[PBEsol ΔSCF on r²SCAN+rVV10 geometries] clean α-Al2O3(0001), surface Al atom (bonded to 3 O, and to C of the adsorbate; 0.4 Å above the adsorbate-free surface's top heavy atom) beside intact adsorbed GaEt3, coverage 0.73 per nm² (remark: its lab check passed, but had no case like this; its calibration, in a metal, may not carry over; at best metastable, as a reacted form is lower): Al 2p3/2 core-electron binding energy (CEBE) from the adsorbate-free substrate's vacuum level on a scale anchored to one measured line = 78.25 eV
[RPBE ΔSCF on r²SCAN+rVV10 geometries] bare, unpassivated (110) NiAl, surface Al atom (bonded to 6 Ni and 4 Al, and to I of the adsorbate; level with the adsorbate-free surface's top heavy atom; one of 2 alike) beside reacted TiI4 (split into I3Ti (on Ni) and I (on Al and Ni)), coverage 1.08 per nm² (remark: its lab check passed, but had no case like this; its calibration, in a metal, may not carry over; other products may be lower): aluminum 2p3/2 electron binding energy below the Fermi level after calibration against a single experimental peak = 72.68 eV